OFR2 run on Hf₂SSe₂Te (P3m1, no. 156) finished: calculated band gap = 0.0 eV
HSE run on Ag₂S₄SnZn (I4̄, no. 82), under 4 GPa pressure finished: lowest optical phonon at the zone centre (negative if imaginary) = 26.19 cm⁻¹
MACE-MPA-0 (machine-learned potential) run on CaO₃ (Aea2, no. 41) finished: shear modulus (Hill average) = 30.29 GPa, Young's modulus (Hill average) = 80.69 GPa, Poisson's ratio (Hill average) = 0.332, longitudinal speed of sound in a polycrystal = 6.425 km/s, transverse speed of sound in a polycrystal = 3.223 km/s, elastic Debye temperature = 463.3 K
r2SCAN+rVV10 run on 1T-GeI₂ finished: lowest optical phonon at the zone centre (negative if imaginary) = 62.05 cm⁻¹
MACE-MPA-0 (machine-learned potential) run on CaCl₄K₂ (C2/m, no. 12) finished: volume = 30 Å³/atom
rSCAN run on YSeCl (F-43m) finished: volume = 25 Å³/atom
r²SCAN run on AlCNbZr (P3̄m1, no. 164) (remark: doubtful) finished: electron-phonon coupling constant λ = 0.351
r2SCAN+D3(BJ) run on ordered WS₁.₅Te₀.₅ (P3m1, no. 156), under uniaxial strain of +2% in the [112̄0] direction (remark: without LO-TO splitting) finished: top optical phonon = 423 cm-1
GGA-PBEsol run on CoMoN₂ (P6₃mc, no. 186) finished: lowest optical phonon at the zone centre (negative if imaginary) = 62.16 cm⁻¹
HISS run on Al₂BaNiZn (I4mm, no. 107) (remark: without LO-TO splitting) finished: top optical phonon = 278 cm-1
revTPSS run on MoS₃TeTi (P3m1, no. 156) finished: net moment = 0.0 μB/atom
DD-RSH-CAM run on BaTe (Pm-3m), -1.5% biaxial strain in the (001) plane, other dimensions held finished: calculated smallest direct gap = 1.655 eV